Calculated properties

According to HSE06+D3, Ga₂ZnSeS₃ in No. 62 has a theoretical band gap of 2.4 eV.
At the derived from HSE06, and from the study of self-trapping (r2SCAN, with the carrier's self-interaction removed), with any spin-orbit correction level, Dy₁₅AsO₂₄ in No. 1 (remark: 4f levels left out) shows a theoretical band gap, with any spin-orbit shift, less the depth of the self-trapped hole's level of 2.21 eV.
At the DFT-r2SCAN level, HfGaSn in P4/nmm shows a volume of 21 Å³/atom.
According to DFT-r2SCAN, HfSc₂O₅ in No. 15 (remark: without LO-TO splitting) has a highest zone-center phonon of 749 cm-1.
At the r2SCANh level, Be11CrSe12 in Fdd2 (remark: the magnetic order is undecided) shows a magnetic moment of 0.2 μB/atom.
At the r2SCAN+rVV10 level, TaOBr₃ in No. 136 shows a volume of 26 Å³/atom.
According to DFT-r2SCAN, the Co₅Ti (112) surface in No. 123 has a surface energy of 2.5 J/m2.
At the G0W0 with spin-orbit coupling level, InLi₆N₃ in No. 12 shows a theoretical band gap of 3.0 eV.